(101) face of α-cristobalite (SiO2) bearing 4.9 single silanols (≡Si–OH) per square nanometre, reaction O-Si(SiCl3)Cl2* + glycol → O-Si(SiCl3)Cl(OCH2CH2OH)* + HCl (co-reactant's ligand exchange; following O-H* + Si2Cl6 → O-Si(SiCl3)Cl2* + HCl; the grafted Si is bonded to one O of the surface; SiCl3 = trichlorosilyl), lateral cell size 1.63 nm² by HSE06-D3(BJ)//r²SCAN+rVV10 with a CCSD(T) cluster correction (remark: r2SCAN+rVV10 missed its lab check on barriers; a higher saddle may lie on the way) → E_act (adsorbed reactants → TS) 0.76 eV, transition-state energy relative to the separated reactants -0.23 eV, backward activation energy from the adsorbed product complex 0.64 eV, overall activation energy (maximum energy increase from any state to any later state, including desorption) 0.76 eV